Calculated properties

TiAsO4F (C2/m, #12)
functional: DFT-r2SCAN
remark: doubtful
m_e*: 5.10 m_e

GdNi4In (F-43m, #216)
functional: DFT-PBEsol
average DOS within approximately ±0.2 eV of the Fermi level: 0.675 states/eV per atom
spin polarization near the Fermi level: 3.05 %
maximum spin magnetic moment on a single atom: 6.778 μ_B

HgTi2C (R-3m, #166)
functional: DFT-PBEsol
volume per atom: 14 A^3/atom

BaSr2Cd3O6 (C2)
functional: DFT-HSE06
formation enthalpy: -1.8 eV/atom

VS2 (P-6m2, #187)
functional: r2SCAN+D3(BJ)
ρ_calc: 3.554 g/cm³
average distance from each atom to its closest neighbor: 2.351 angstrom
lattice parameter a: 3.167 angstrom
unit-cell parameter c: 18.57 angstrom
avg. NN distance at the V site (6 neighbors): 2.351 angstrom

SnGe3Si10 (R3m, #160), -1% biaxial strain in the (0001) plane
functional: DFT-r2SCAN
volume per atom: 21 A^3/atom

WTi2O6 (C2, #5)
functional: MACE-MPA-0 (machine-learned potential)
remark: doubtful: it relaxed to a cell whose proportions differ from the given one's by over 8%
lowest optical phonon frequency at Γ (imaginary shown as negative): 49.22 cm⁻¹

MgW5Se8 (F-43m, #216)
functional: DFT-r2SCAN
volume per atom: 22 A^3/atom

SrAg2GeS3Se (P2, #3)
functional: DFT-r2SCAN
m_e*: 0.27 m_e

MgHg2ZnO4 (Pmm2, #25)
functional: r2SCAN+D4
average DOS within approximately ±0.2 eV of the Fermi level: 0.103 states/eV per atom

SnGeO4 (Cm)
functional: LAK
volume per atom: 13 A^3/atom

Mn6Ga2Al (C2/m)
functional: DFT-r2SCAN
volume per atom: 15 A^3/atom

Mg4LaIn3 (P4/mmm)
functional: MS1
average DOS within approximately ±0.2 eV of the Fermi level: 0.366 states/eV per atom

Cr2GaN (R3m), spins alternating (11-20) planes
functional: DFT-HSE06
theoretical E_gap: 0.0 eV

Ir7Sn (Fm-3m, #225)
functional: GFN1-xTB (tight binding)
longitudinal acoustic velocity (polycrystalline average): 4.436 km/s
polycrystalline transverse sound velocity: 2.532 km/s
Debye temperature (elastic): 340.7 K

TiNb2Sn (P42/mmc)
functional: PET-OMat-S (machine-learned potential)
remark: doubtful: the cell is unstable against strain in DFT
elastic stiffness coefficient c44: 28.26 GPa
Poisson's ratio (Voigt–Reuss–Hill average): 0.413
longitudinal acoustic velocity (polycrystalline average): 4.651 km/s
polycrystalline transverse sound velocity: 1.791 km/s
Debye temperature (elastic): 227.9 K